Computed values

1. CsNiI3 (P63/mmc): r²SCAN+U+rVV10 and HSE06 static dielectric constant 7.9
2. Li14P2O3N6 (P-3): r2SCAN meta-GGA rms displacement along one axis at 0 K (Li) 0.079 Å, rms displacement along one axis at 0 K (P) 0.039 Å, rms displacement along one axis at 0 K (O) 0.056 Å, rms displacement along one axis at 0 K (N) 0.053 Å
3. Sr2PtRuO6 (C2/m), calculated at 600 K: r2SCAN meta-GGA lattice thermal conductivity (a) 2.0 W/(m K), lattice thermal conductivity (b) 2.8 W/(m K), lattice thermal conductivity (c) 3.5 W/(m K)
4. Er3CrS6 (Pnnm), calculated at 300 K: r2SCAN meta-GGA median speed (heat carriers along the worst direction) 1.6 km/s, median lifetime (heat carriers along the worst direction) 14 ps
5. WMoSe3S (P-6m2): r²SCAN+rVV10 highest phonon frequency 423 cm-1, mean phonon frequency 220 cm-1, Debye temperature of the mean phonon frequency 422 K, widest phonon gap 0 cm-1, zero point energy 40.9 meV/atom, isochoric specific heat at 298 K 0.245 J/(g K)
6. Bi4MgTe7 (P-3m1): r²SCAN+rVV10 formation energy -0.39 eV per atom
7. YMgTl (P-62m), electrons: HSE06+SOC Seebeck coefficient at 300 K (doping 1e+18 per cm³) -26 μV/K, Seebeck coefficient at 300 K (doping 1e+19 per cm³) -26 μV/K, Seebeck coefficient at 300 K (doping 1e+20 per cm³) -27 μV/K, Seebeck coefficient at 300 K (doping 1e+21 per cm³) -27 μV/K
8. BaAu2F8 (I-4): r2SCAN meta-GGA isochoric specific heat at 298 K 0.340 J/(g K)